ordered Cs3Sb0.5As0.5 (R-3m) was studied in r2SCAN+rVV10, where its net magnetization equals 0.00 Bohr magnetons per atom. BaAg2PbS3 (P21/m) was studied in hybrid DFT (HSE06), where its net magnetization equals 0.00 Bohr magnetons per atom.